First-principles data

At the optB88-vdW level, HfTiGe₂Si₂ [C2] shows a volume of 16.6 A^3/atom.
According to RPBE, Al₂PBi [R3m] (same cell size and shape as Al₂PSb) has a DOS(E_F) of 0.029 states/eV per atom.
According to PBEsol, an isolated sheet of Ni₂CdCl₆ has an E_vac − E_CBM of 5.42 eV.
At the revPBE+D3(BJ) level, InS [C2/m] shows a min. optical phonon freq. at Γ (imag. as negative) of 49.55 1/cm.